DFT results

| Crystal | Symmetry | Method | Energy of formation [eV/atom] |
|---|---|---|---|
| OsRbF6 | R-3m, rhombohedral | PBEsol | -2.17 |